a-InGaZnO4 (low density, 5.24 g/cc), O atom (bonded to 2 In and 2 Ga; to 1 In and 2 Ga without the defect; 3.84 Å from the defect) at interstitial H (charge -1; as a hydroxyl; nearest metals In at 2.4 Å, In at 2.5 Å, Zn at 2.6 Å, Zn at 2.8 Å and Ga at 3.1 Å) by DFT (r2SCAN) (remark: not checked against measurements; a learned potential made the glass; metals trap two of the electrons, and in HSE06 such forms are almost never as stable as charge +1; includes a lasting rearrangement of the glass; without the cell's charged background, about 0.2 eV higher per unit of positive charge; with the core hole its sign may differ) → initial-state O 1s core-level binding energy shift relative to the O average in the defect-free film -0.05 eV, initial-state ΔBE(O 1s) vs. the same atom without the defect 0.04 eV